1. α-cristobalite SiO2(101) with 4.9 single silanols per nm², reaction Y-O-H* + GaMe3 → Y-O-GaMe2* + CH4 (next cycle's ligand exchange; following O-H* + YCp3 → O-Y(C5H5)2* + CpH and then O-Y(C5H5)2* + H2O → O-Y(C5H5)(OH)* + CpH and then O-Y(C5H5)(OH)* + H2O → O-Y(OH)2* + CpH; the grafted Y is bonded to three O and one OH of the surface), 1.63 nm² cell: transition-state theory on rev-vdW-DF2//r2SCAN+rVV10 (remark: r2SCAN+rVV10 missed its lab check on barriers; a surface group had already gained or lost an atom, unlike in the equation; the starting fragment isn't quite the equation's) log10 of the number of barrier crossings per second per free site from the gas at 1 Torr and 200 °C -0.4, log10 of the number of barrier crossings per second per free site from the gas at 1 Torr and 300 °C -0.3, log10 of the number of barrier crossings per second per free site from the gas at 1 Torr and 400 °C -0.2, log10 k for the surface reaction of the adsorbed reactant (k in s⁻¹, 100 °C) -2.6, log10 k for the surface reaction of the adsorbed reactant (k in s⁻¹, 200 °C) 0.8, log10 k for the surface reaction of the adsorbed reactant (k in s⁻¹, 300 °C) 3.0